Computed values

Calculations on Hg_{Sn} in rutile SnO2 (charge +1, spin 1/2, about C2h symmetry, nucleus: O with 1 Hg at 2.04 Å and 2 Sn at 2.11 Å, 3.01 Å from the atom with the most spin, mean of 2 alike) with r2SCAN on HSE06 geometries (remark: in a test radical the isotropic part was over 25% off the all-electron value) yield an isotropic ¹⁷O hyperfine coupling a of -11.1 MHz and an axial ¹⁷O hyperfine coupling b (A∥ = a + 2b) of -5.65 MHz.
Calculations on the reaction H(g) + SiH3* → SiH2* + H2(g) (abstraction by a radical) at a surface Si atom on otherwise H-covered 4H-SiC(0001) (a neighbouring Si bears H, 0.98 nm² cell) with RPBE//r2SCAN+rVV10 (remark: r2SCAN+rVV10 missed its lab check on barriers; no saddle was found) yield an overall barrier (largest rise from any state to a later one, desorption included) of 0.00 eV.
With r2SCAN, we obtain for an O atom (bonded to 2 In and 1 Ga; 2.98 Å from the defect) at interstitial H (charge -1; as a hydroxyl; nearest metals In at 2.6 Å, In at 2.7 Å, In at 2.7 Å, In at 2.8 Å and In at 2.9 Å) in amorphous InGaZnO_x (In/Ga/Zn molar ratio 2/3/1) (remark: not checked against measurements; a learned potential made the glass; it may ionize in a larger cell; metals trap two of the electrons, and in HSE06 such forms are almost never as stable as charge +1; includes a lasting rearrangement of the glass; without the cell's charged background, about 0.2 eV higher per unit of positive charge; with the core hole its sign may differ) an initial-state O 1s binding-energy shift (relative to its element's mean in the defect-free film) of -0.44 eV and an initial-state O 1s binding-energy shift (relative to the same atom without the defect) of -0.16 eV.
Calculations on gaseous PtMe2(PMe3) (name: dimethyl(trimethylphosphine)platinum) with G0W0@ωB97X-D3(BJ)//ωB97X-D3(BJ) (remark: not checked against measurements) yield a binding energy of occupied level 7 (counted from the highest, with levels of like energy grouped) of 12.3 eV, a binding energy of occupied level 8 (counted from the highest, with levels of like energy grouped) of 12.6 eV, a binding energy of occupied level 9 (counted from the highest, with levels of like energy grouped) of 13.7 eV, a binding energy of occupied level 10 (counted from the highest, with levels of like energy grouped) of 14.1 eV, a binding energy of occupied level 11 (counted from the highest, with levels of like energy grouped) of 14.6 eV and a binding energy of occupied level 12 (counted from the highest, with levels of like energy grouped) of 15.3 eV.
With RPBE on r2SCAN geometries, we obtain for vanadium at the Al position in tetragonal Al3Nb (I4/mmm) (the lowest of the inequivalent sites) (remark: not checked against measurements) a solution energy (against bulk V and bulk Al) of 1.25 eV.
Calculations on near-interface H interstitial in GeO2/Ge(111) (1.2 Å into the amorphous GeO2 from interface 1, bonded to 1 O at charge +1, bonded to 1 O at charge -1) with r2SCAN (remark: one site in one model; shallow levels aren't counted) yield a stable charge across the gap of Ge of 1 e.
With ωB97X-D3(BJ), we obtain for the transition state of the gas-phase oxidative addition RhCp + HF → RhHCpF (triplet path) a F-H distance (breaking bond) of 1.41 Å, a F-H Mayer bond order (breaking bond) of 0.27, a Rh-F distance (forming bond) of 2.08 Å, a Rh-F Mayer bond order (forming bond) of 0.46, a Rh-H distance (forming bond) of 1.56 Å and a Rh-H Mayer bond order (forming bond) of 0.64.
With r2SCAN+rVV10 on r2SCAN geometries, we obtain for an extra titanium atom in porous organosilicate glass (SiCOH) with a 2:3 methyl-to-Si ratio (charge 0, mean over cells) (remark: not checked against measurements; the glass is a bond-switching model; charge or spin leaves the guest in some cells; a lower path may be missing; a saddle is unconfirmed) a barrier to migrate 10 Å from its lowest site of 2.83 eV.
With rev-vdW-DF2, we obtain for an ordered monolayer of the amine C10H6F17N (R-NH2 → RNH2*, R = 1H,1H,2H,2H-perfluorodecyl) on pristine NiAl(110) (3.46 molecules per nm², 2 per cell) (remark: this kind of calculation missed its lab check; such changes were mostly too negative) a change in work function on coating of -1.45 eV.
With r2SCAN-D4/SMD//B3LYP-D4 with no outer waters and a literature proton hydration energy, we obtain for the reaction [Co(C4H4O6)(H2O)4]⁺ ⇌ [Co(C4H3O6)(H2O)3] + H2O + H⁺ in aqueous solution (ligand, in any protonation state: L-tartrate) (remark: the same calculation in ωB97M-V/SMD missed its lab check; the method's mean absolute error on like measurements is 4.0 log units) a pKa at 25 °C of -2.8.
Calculations on a Si dangling bond (backed by three O) with added F near the interface of nitrided SiO2 on Si0.75Ge0.25(110) strained to Si (6.1 Å into the amorphous SiO2 from interface 1) with HISS (remark: one site in one model; shallow levels aren't counted; a lower structure may be missing) yield a stable charge across the gap of Si0.75Ge0.25 of 0.00 e.
Calculations on the SiF3-NHSiH3 + H3PO4 reaction in water (Si–N bond breaking, silicon nitride cluster model) (6 further explicit waters, etchant at 1 mol/L, an alternative to the lowest path found, associative path) with r2SCAN-D4/SMD//B3LYP-D4 (remark: this method missed its lab check; rough, as a constrained structure stands in for a saddle; ωB97M-V's Si-N barriers are far below those from measured etch rates) yield a Gibbs energy barrier at 25 °C (largest rise from the reactants or any minimum reached first) of 42.2 kJ/mol.
With HSE06, we obtain for the (S_{As}–Zn_{Ga}) defect complex in CuAu-I ordered GaInAs2 (P-4m2) (an ordered alloy, in its lowest form at each charge) (remark: not checked against measurements) a relaxation volume (charge 0) of -4.3 Å³, a slope of the formation energy with tensile biaxial strain in the (001) plane (charge 0) of 9 meV/%, a slope of the formation energy with tensile strain under uniaxial stress along [100] of the tetragonal cell (charge 0, minimum over orientations) of 0 meV/% and a slope of the formation energy with tensile strain under uniaxial stress along [100] of the tetragonal cell (charge 0, maximum over orientations) of 9 meV/%.
With ωB97X-D3(BJ), we obtain for an intermediate of the gas-phase reaction Hf(CH3O)3Cp + cyclo[NHSiH2NHSiH2] → Hf(NHSiH2NHSiH2OCH3)(CH3O)2Cp (singlet, with both the old and the new bonds, off the path; second reactant: a molecular model of a silazane ring of two Si; surface modeled: silicon nitride) (remark: a structure keeps a stray imaginary mode) an entropy at 298 K and 1 bar relative to the separated reactants of -207.4 J/(mol K).
With harmonic transition-state theory on optB88-vdW//rev-vdW-DF2, we obtain for the reaction IrCp(CO)2* → IrCp(CO)* + CO* on Ir(111) precovered with 1.9 (Cp) per nm² (1.61 nm² cell) (remark: the same calculation in rev-vdW-DF2 missed its lab check on clean surfaces' barriers; an adsorbate's ring lies on the surface, and has nearly left its metal; the layer has a lower arrangement that the search missed; may be too fast, as any rise to the separated fragments isn't counted) a log10 of the forward rate constant in s⁻¹ (200 °C) of 13.0, a log10 of the forward rate constant in s⁻¹ (300 °C) of 13.1 and a log10 of the forward rate constant in s⁻¹ (400 °C) of 13.1.
Calculations on the aqueous cleavage of the Si-Cl bond of Si(SiH3)3-Cl (a cluster model of silicon after a halogen's etch) by HF2⁻ (3 further explicit waters, etchant at 1 mol/L, associative path) with ωB97M-V/SMD//B3LYP-D4 (remark: this method missed its lab check) yield an electronic energy of the reactant complex relative to the separated reactants of -41.4 kJ/mol, an electronic energy of the first transition state relative to the separated reactants (Si-F forms) of -43.0 kJ/mol, an electronic energy of the intermediate relative to the separated reactants (adduct) of -81.0 kJ/mol and an electronic energy of the product complex relative to the separated reactants of -89.8 kJ/mol.